Simulation summary

Within r²SCAN+SOC, iridium replacing tantalum (Ir<sub>Ta</sub>) in θ-tantalum nitride (1 of 18 replaced) is found to have a density of states within about 0.4 eV of the Fermi energy of 0.077 states/eV per atom. Within PBEsol, the neutral manganese vacancy (V<sub>Mn</sub>) (8-fold site) in tetragonal Mn<sub>3</sub>Al<sub>4</sub> (I4/mmm, No. 139) (35 atoms/cell) is found to have a density of states within about 0.4 eV of the Fermi energy of 0.636 states/eV per atom, a spin polarisation in the vicinity of the Fermi level of -23.80 %, a total spin magnetic moment of the cell of 2.794 Bohr magnetons and a highest spin moment of any atom of 1.252 Bohr magnetons.